a-InGaZnO4, Zn atom (bonded to 5 O; 3.58 Å from the defect) at interstitial H (charge -1; as a hydroxyl; nearest metals Zn at 2.5 Å, Zn at 2.5 Å, Ga at 2.7 Å, In at 2.9 Å and Ga at 3.0 Å) by r²SCAN (remark: such values missed their lab check; a learned potential made the glass; it may ionize in a larger cell; metals trap two of the electrons, and in HSE06 such forms are almost never as stable as charge +1) => ⁶⁷Zn quadrupole coupling constant (C_Q) 27.9 MHz, asymmetry parameter η of the electric field gradient tensor 0.72
adsorbed W cluster of 3 atoms on alpha-cristobalite SiO2 (101) having 4.9 NH2 sites per nm², lowest-energy structure found, unreacted with the surface by r2SCAN+rVV10 (remark: this method missed its lab check; rests on an intact structure that is metastable against reacting with the surface; the surface is metastable, as it has a lower form) => E/atom above the bulk metal 4.78 eV, Eb/n relative to isolated gas-phase atoms (positive = bound) 3.57 eV